- Hf2WTiSi4 (Pmm2, orthorhombic): MACE-MPA-0 (machine-learned potential) (remark: doubtful: it relaxed to a cell whose proportions differ from the given one's by over 8%) volume 16.5 Å³ per atom
- Hf3NbCN3 (Pm-3m, cubic): SOGGA density of states within about 0.2 eV of the Fermi level 0.317 states/eV per atom
- NaYRuH6 (F-43m, cubic), -0.8% biaxial strain in the (111) plane: vdW-DF-cx volume 9.3 Å³ per atom
- Nb5Ag (Cmmm, orthorhombic), +3% uniaxial strain along [100]: r²SCAN lattice constant a 4.828 Å, lattice constant b 13.45 Å, lattice constant c 3.334 Å, density 8.783 g/cm³, mean distance to the nearest neighbour 2.764 Å, shortest distance from Nb to its first shell of neighbours 2.734 Å